Computed values

1. TiSnS2Se2 [Pm, monoclinic], 2D form, 1 layer: optB88-vdW density of states at the Fermi energy 0.203 states/eV per atom
2. In3Te2S, sheet: DFT-PBE EA 3.8 eV
3. TiNbSi2 [Immm], As substituting for Si, under +0.5% of biaxial strain in the (001) plane (on the ordered crystal's own axes), 25% As: PBEsol+SOC density of states N(E) averaged over approximately EF ± 0.4 eV 0.524 states/eV per atom
4. Si3C [P-4m2, tetragonal]: DFT-PBEsol density of states N(E) averaged over approximately EF ± 0.4 eV 0.123 states/eV per atom
5. InN(10-10) surface, 6.1 Å film: DFT-PBE EA 4.6 eV; vs experiment: InN (P63mc): electron affinity 5.8 eV (approximate)
6. CdPd7Si4 [P1, triclinic], close pair: DFT-PBE (remark: doubtful: the cells may differ in a second way, such as a distortion that only some of them made, so their differences needn't come from the stated change) density of states N(E) averaged over approximately EF ± 0.4 eV 0.275 states/eV per atom
7. Ga5P4As(11-20) surface [R3m, rhombohedral], 7.8 Å film: hybrid DFT (HSE06) calculated minimum direct band gap 2.326 eV; vs experiment: GaP0.8As0.2 (alloy, F-43m): smallest direct gap 2.44 eV (polycrystal, 1e+17 carriers per cm³, 300 K, electroreflectance)
8. rock-salt BaS [Fm-3m], (110) surface, 13.7 Å film: PBE+D3(BJ) EA 2.0 eV; vs experiment: BaS (cubic, Fm-3m): electron affinity 0.84 eV (800 K)
9. Mo2Fe(001) surface [Fmmm, orthorhombic], 12.9 Å film: EAM (force field) surface energy 2.4 J m⁻²
10. Ge4STe3 [Cm, monoclinic]: DFT (r2SCAN) cell parameter a 11.97 Å, b-axis lattice constant 8.116 Å, c lattice constant 4.410 Å
11. LiPd2Cu [Fm-3m, cubic], In_Pd, 1 in 16: DFT-PBE energy of substitution -0.7 eV
12. Hf2NbN3 [Immm, orthorhombic]: DFT-PBEsol density of states N(E) averaged over approximately EF ± 0.2 eV 0.310 states/eV per atom